DFT results

rev-vdW-DF2 gives TaW$_{5}$ [#65] a density of states N(E) averaged over approximately E$_{F}$ ± 0.2 eV of 0.370 states/eV per atom.

As measured, unstrained TiO2 (phase not stated) has a refractive index of 2.9 (at 488 nm, 298 K). As measured, unstrained TiO2 (rutile, P42/mnm) has an exciton binding energy of 4 meV. HSE06+BSE gives titanium(IV) oxide(B) (applied [001]–[010] shear of +1.5%) a binding energy of the first direct exciton of 0.536 eV, a lowest bright exciton energy of 4.029 eV and a refractive index n at 589 nm with electron-hole interaction of 2.455.

PET-OMAD-S (machine-learned potential) predicts that Cd$_{2}$HgSeTe$_{2}$ [#5] has a formation energy of -0.28 eV per atom.

As measured, unstrained CdTe (F-43m) has a band gap of 1.56 eV (bulk). PBEsol gives zinc-blende cadmium(II) telluride [#216] (applied [001]–[110] shear of +1.5%) a calculated E$_{g}$ (direct) of 0.609 eV.

PBEsol predicts that AgCuCdGeSe4 [I-4] has an average volume per atom of 24.1 A^3/atom.

PBEsol gives PtZnSi [#216] a calculated energy gap of 0.00 eV.

r2SCAN predicts that GaAl$_{2}$P$_{2}$Sb [#119] has an average volume per atom of 23.2 A^3/atom.

PET-OMAD-S (machine-learned potential) predicts that YHfB$_{4}$ [#191] ((1+1) SL) has an average volume per atom of 10.7 A^3/atom.

r2SCAN+SOC gives Sc$_{6}$Cr$_{2}$InS$_{3}$ [#12] (remark: not the ground state) a density of states N(E) averaged over approximately E$_{F}$ ± 0.4 eV of 0.596 states/eV per atom, a highest spin moment of any atom of 3.993 μ_B and a largest absolute orbital contribution to an atom's magnetic moment of 0.016 μ_B.

evGW0@r2SCAN gives ordered CaSn$_{0.5}$Ge$_{0.5}$S$_{2}$ [#10] a calculated energy gap of 1.99 eV.

r2SCAN gives CuAuAg$_{4}$ [#12] a lowest Γ-point phonon frequency excluding acoustic modes (imaginary reported as negative) of 56.81 cm-1.

MACE-MPA-0 (machine-learned potential) predicts that HfCu3S4 [P-43m] has a v$_{L}$ (polycrystal) of 3.477 km/s, a transverse sound velocity v$_{t}$ of the polycrystalline aggregate of 2.069 km/s and a Θ$_{D}$ (elastic) of 247.4 K.

r2SCAN gives ordered W$_{0.75}$Mo$_{0.25}$Si$_{2}$ [#123] an a-axis length of 3.210 angstrom, a c-axis length of 15.61 angstrom, a theoretical density of 9.004 g/cm3 and a mean nearest-neighbour distance of 2.586 angstrom.

PBEsol+D3(BJ) gives magnesium telluride [#160] (+0.5% (0001) biaxial strain) a strain-induced change in total energy of 0.295 meV/atom and a mean in-plane normal stress in the tension-positive convention of 0.302 GPa.

SevenNet-l3i5 (machine-learned potential) gives Ti$_{4}$MoAl$_{3}$ [#123] a formation energy of -0.36 eV per atom.

PET-OMat-S (machine-learned potential) gives CuInSn [#216] an incompressibility of 63 GPa.

r2SCAN predicts that Ba$_{5}$In [#123] (+2.4% (100) biaxial strain) has a lowest Γ-point phonon frequency excluding acoustic modes (imaginary reported as negative) of 18.57 cm-1.

r2SCAN predicts that SrAlSi$_{2}$ [#164] has a formation energy of -0.37 eV per atom.

HSE06 gives ordered In$_{0.75}$Ga$_{0.25}$Te$_{0.25}$Se$_{0.25}$S$_{0.5}$ [#6] a calculated energy gap of 1.75 eV.

PET-MAD-S 1.6 (machine-learned potential) gives HfTa$_{2}$W$_{3}$C$_{6}$ [#99] a single-crystal elastic constant C44 of 114.3 GPa, a polycrystalline Poisson's ratio ν (Hill average) of 0.272, a v$_{L}$ (polycrystal) of 5.853 km/s, a transverse sound velocity v$_{t}$ of the polycrystalline aggregate of 3.274 km/s and a Θ$_{D}$ (elastic) of 489.9 K.

optB86b-vdW predicts that NbCoNiAl [F-43m] (at 3 GPa) has a density of states N(E) averaged over approximately E$_{F}$ ± 0.2 eV of 1.012 states/eV per atom, a mean Fermi speed of 2.091 10⁵ m/s, a spin polarisation near the Fermi level of -20.68 % and a highest spin moment of any atom of 0.466 μ_B.

PBEsol predicts that thallium(I) orthovanadate [#44] (ε = +1.5% along [100], all other strain components zero) has a strain-induced change in total energy of 0.811 meV/atom and a uniaxial normal stress (compression negative) of 0.887 GPa.

MACE-MPA-0 (machine-learned potential) predicts that YWO4 [Cmmm] has an average volume per atom of 13.6 A^3/atom.

PBEsol predicts that ZrCu$_{2}$Ni$_{2}$Ga [#44] (+0.5% (001) biaxial strain) (remark: without LO-TO splitting) has a maximum zone-center phonon frequency (no LO-TO splitting) of 372 cm-1.

optB88-vdW predicts that Hg$_{2}$MnZnS$_{2}$Se$_{2}$ [#8] (remark: not the ground state) has a density of states N(E) averaged over approximately E$_{F}$ ± 0.4 eV of 0.054 states/eV per atom, a spin polarisation near the Fermi level of 85.49 % and a highest spin moment of any atom of 4.248 μ_B.

optB88-vdW predicts that Cu4SiP [R-3m] has a calculated energy gap of 0.00 eV.

r2SCAN gives La2Sc3In2N7 [R3m] (on the lattice of Y2Sc3In2N7) a lowest Γ-point phonon frequency excluding acoustic modes (imaginary reported as negative) of 52.18 cm-1.

r2SCAN predicts that RbAuH2I4 [I222] (on the lattice of RbAgH2I4) has a calculated energy gap of 2.54 eV.

TASK predicts that HgZn$_{2}$Te$_{3}$ [#5] has a hole effective mass m$_{h}$* harmonically averaged over directions of 0.408 m_0.

WC predicts that Na3LuI6 [R3] has a formation energy of -1.53 eV per atom.

r2SCAN gives CsPSSe$_{2}$ [#71] (-1.6% axial strain in the [100] direction) an average volume per atom of 33.7 A^3/atom.

r2SCAN predicts that ordered BaAgBiSe$_{2.5}$S$_{0.5}$ [#6] has a hole effective mass m$_{h}$* harmonically averaged over directions of 1.266 m_0, a largest normal-mode wavenumber at the simulation cell's Brillouin-zone center of 209.8 cm-1 and an alloy formation enthalpy from the P21/m parent compounds BaAgBiSe$_{3}$ and BaAgBiS$_{3}$ of 2.797 meV/atom.